Simulation summary

crystal & case & functional & remark & result \\
\hline
H2O adsorbed on TiN(111), with a full layer of O in the places of the next N & coverage 1.08 per nm², intact & RPBE & an idealized termination & shortest bond length between an O atom of the adsorbate and an Ti atom of the surface 2.42 Å \\
atomic O adsorbed on fluorinated anatase TiO2(001), with 4.7 terminal F per nm² & coverage 0.78 per nm² & r2SCAN+rVV10 & the real surface's reconstruction is left out & shortest bond length between an O atom of the adsorbate and an Ti atom of the surface 1.85 Å; d(O_ads–O_surf), shortest 1.43 Å \\